Calculated properties

When Si at the Σ11 (113)[11̄0] symmetric tilt grain boundary in fcc Ir (solute coverage of 1.17 nm⁻²) is calculated with r2SCAN (remark: this method missed its lab check), the segregation energy at the most stable site, relative to the most stable site in bulk Ir (negative = bound) is -0.54 eV.